First-principles data

## hexagonal CuSe, +1.6% uniaxial strain along [0001]
optB88-vdW results
density of states within about 0.4 eV of the Fermi energy: 0.326 states/eV per atom

## ordered W₀.₂₅Mo₀.₇₅Se₀.₂₅Te₁.₇₅ (Pm), +0.5% uniaxial strain along [100]
PBE+D3(BJ) results
density of states within about 0.4 eV of the Fermi energy: 0.351 states/eV per atom
elastic strain energy: 0.239 meV per atom
uniaxial stress σ (positive in tension): 0.633 GPa

## W2Mo2Se3Te5 (Pm), -1.5% biaxial strain in the (001) plane
optB88-vdW results
density of states within about 0.4 eV of the Fermi energy: 0.288 states/eV per atom

## cobalt nickel boride CoNi₂B₃ (Amm2)
LDA results
density of states within about 0.4 eV of the Fermi energy: 0.396 states/eV per atom

## tungsten molybdenum rhenium sulfide W₂MoReS₈ (P3m1), +1.6% biaxial strain in the (11-20) plane
PBE+D3(BJ) results
density of states within about 0.4 eV of the Fermi energy: 0.256 states/eV per atom
elastic strain energy: 3.353 meV per atom
direction-averaged in-plane stress σip (positive for tension): 2.014 GPa

## NbPCl (P-6m2), at 1.5 GPa
PBE+D3(BJ) results
density of states within about 0.4 eV of the Fermi energy: 0.626 states/eV per atom

## ordered Hg₀.₂₅Zn₀.₇₅Ba₀.₅Ca₀.₅O₂ (P4/mmm)
PBEsol results
density of states within about 0.4 eV of the Fermi energy: 0.133 states/eV per atom

## titanium niobium aluminum carbide Ti₃NbAl₂C₂ (P6̄m2)
LDA results
density of states within about 0.4 eV of the Fermi energy: 0.369 states/eV per atom
energy relative to the P3m1 ordering: -0.222 meV per atom